[r2SCAN+U] CaCu2V2O8 [P21/c], (012) surface: surface formation energy = 0.57 J/m2